First-principles data

Compound; Space group; Theory; Remark; E_f [eV atom⁻¹]
Zr₃S₃Se₂Te; P3m1, #156; r²SCAN+D3(BJ); doubtful: it includes the strain energy of another functional's geometry; -1.46
Ca₃La₃As₂PS₃; Cm, #8; r²SCAN+D3(BJ); -; -2.12